Q: What does HSE06-D3(BJ) on r2SCAN+rVV10 geometries give for a bilayer of GaSe-type Ga2SSe (S-Ga-Ga-Se from the bottom) on H-MoTe2 midway between AbA BccB and AbA CaaC stacking (stacking listed bottom to top, anions in uppercase, layers strained to a common in-plane lattice constant) (remark: not checked against measurements; sensitive to the layer spacing, which this method didn't relax)?
A: The energy relative to AbA BccB stacking is 33.55 meV per unit cell.